Computed values

Task: estimate the r2SCAN+rVV10 result for Li$_2$InBr$_3$ (lithium indium bromide) (P$\bar{4}$m2, no. 115).
Answer: average Bader volume of Li 3.8 Å^3, average Bader volume of In 29.1 Å^3 and average Bader volume of Br 40.7 Å^3

Task: estimate the r2SCAN+rVV10 result for LiBaScCl$_6$ (lithium barium scandium chloride) (P$\bar{3}$1c, no. 163).
Answer: average Bader volume of Li 3.6 Å^3, average Bader volume of Ba 27.9 Å^3, average Bader volume of Sc 9.6 Å^3 and average Bader volume of Cl 33.3 Å^3

Q: What does r2SCAN+rVV10 give for the lithium yttrium uranium selenide Li₂Y₂USe₆ (C2/m, no. 12)?
A: The average Bader volume of Li is 4.1 Å^3, the average Bader volume of Y is 15.0 Å^3, the average Bader volume of U is 20.5 Å^3 and the average Bader volume of Se is 36.4 Å^3.

Task: estimate the r2SCAN+rVV10 result for La4BiPTe2 (P2/m).
Answer: average Bader volume of La 24.3 Å^3, average Bader volume of Bi 43.8 Å^3, average Bader volume of P 35.0 Å^3 and average Bader volume of Te 43.5 Å^3

Task: estimate the DFT (r2SCAN) result for Ca$_4$SiP (P4/mmm, no. 123).
Answer: average Bader volume of Ca 16.6 Å^3, average Bader volume of Si 56.5 Å^3 and average Bader volume of P 47.3 Å^3

Q: What does r2SCAN+rVV10 give for Eu3In2P4 (Pnnm)?
A: The average Bader volume of Eu is 20.3 Å^3, the average Bader volume of In is 20.7 Å^3 and the average Bader volume of P is 30.2 Å^3.

Task: estimate the DFT (r2SCAN) result for Li$_2$UMo$_2$O$_{10}$ (lithium uranium molybdenum oxide) (P$\bar{1}$, no. 2).
Answer: average Bader volume of Li 3.2 Å^3, average Bader volume of U 15.1 Å^3, average Bader volume of Mo 11.0 Å^3 and average Bader volume of O 18.1 Å^3

Q: What does DFT (r2SCAN) give for RbNF$_6$ (R$\bar{3}$, no. 148)?
A: The average Bader volume of Rb is 25.1 Å^3, the average Bader volume of N is 3.7 Å^3 and the average Bader volume of F is 13.2 Å^3.

Task: estimate the DFT (r2SCAN) result for CsRbAgF$_4$ (cesium rubidium silver fluoride) (Cmcm, no. 63).
Answer: average Bader volume of Cs 34.0 Å^3, average Bader volume of Rb 26.8 Å^3, average Bader volume of Ag 14.3 Å^3 and average Bader volume of F 15.6 Å^3

Q: What does r2SCAN+rVV10 give for C$_{18}$H$_{14}$N$_4$O$_2$ (P$\bar{1}$, no. 2)?
A: The average Bader volume of C is 9.6 Å^3, the average Bader volume of H is 5.6 Å^3, the average Bader volume of O is 17.9 Å^3 and the average Bader volume of N is 14.0 Å^3.

Task: estimate the DFT (r2SCAN) result for intermetallic Hf$_3$Ti$_3$In$_2$ (Pmmm, no. 47).
Answer: average Bader volume of Hf 20.4 Å^3, average Bader volume of Ti 15.0 Å^3 and average Bader volume of In 26.8 Å^3

Task: estimate the DFT (r2SCAN) result for SrYON (Pbcm, no. 57).
Answer: average Bader volume of Sr 18.6 Å^3, average Bader volume of Y 14.8 Å^3, average Bader volume of O 19.1 Å^3 and average Bader volume of N 22.0 Å^3

Q: What does DFT (r2SCAN) give for intermetallic Ta$_2$WMo (Fm$\bar{3}$m, no. 225)?
A: The average Bader volume of Ta is 15.1 Å^3, the average Bader volume of W is 19.5 Å^3 and the average Bader volume of Mo is 17.2 Å^3.

Q: What does DFT (r2SCAN) give for Sr$_6$AgAu$_2$N (strontium silver gold nitride) (P2$_1$/c, no. 14)?
A: The average Bader volume of Sr is 23.6 Å^3, the average Bader volume of Ag is 46.8 Å^3, the average Bader volume of Au is 52.9 Å^3 and the average Bader volume of N is 23.2 Å^3.

Task: estimate the DFT (r2SCAN) result for intermetallic LaNi$_6$Cu$_6$ (Immm, no. 71).
Answer: average Bader volume of La 18.8 Å^3, average Bader volume of Ni 12.1 Å^3 and average Bader volume of Cu 12.1 Å^3

Task: estimate the r2SCAN+U result for Tl$_3$CuCd$_2$F$_9$ (thallium copper cadmium fluoride) (C2/m, no. 12).
Answer: average Bader volume of Tl 26.7 Å^3, average Bader volume of Cu 8.6 Å^3, average Bader volume of Cd 13.5 Å^3 and average Bader volume of F 13.6 Å^3